{"compound": "(001) Ag3BiTe4 surface", "space_group": "C2/m", "system": "terminated by half a plane of AgBi, with Te beneath", "method": "r2SCAN+rVV10", "work function φ [eV]": 4.58}
{"compound": "(001) double perovskite La2ZnRhO6 surface", "system": "La2O2-terminated, with 2 O beneath", "method": "r2SCAN", "work function φ [eV]": 2.94}